| formula | symmetry | theory | result |
|---|---|---|---|
| C$_{24}$H$_{16}$Mo$_3$N$_4$O$_9$ | C2, no. 5 | r2SCAN+rVV10 | computed least direct gap 2.73 eV |
| BaAg$_2$PuCl$_8$ | P$\bar{1}$, no. 2 | r2SCAN+U | computed least direct gap 0.45 eV; computed band gap with spin-orbit coupling 0.59 eV |
| RbScTe2 | P63/mmc | HSE06 hybrid DFT | computed least direct gap 2.28 eV; computed band gap with spin-orbit coupling 1.30 eV; computed least direct gap with spin-orbit coupling 1.96 eV |
| Na$_2$Si$_3$O$_7$·H$_2$O | P2$_1$/c, no. 14 | HSE06 hybrid DFT | computed least direct gap 6.46 eV; computed band gap with spin-orbit coupling 6.42 eV |